Calculated properties

formula; symmetry; system; functional; volume [Å³/atom]
orthorhombic AgRu7; Fmm2, no. 42; -; PET-OMat-S (machine-learned potential); 14.2
rhombohedral CaO6Pb2Ru; R3, no. 146; ordered R3 structure with 43% unlike-atom pairs; DFT-r2SCAN; 13.9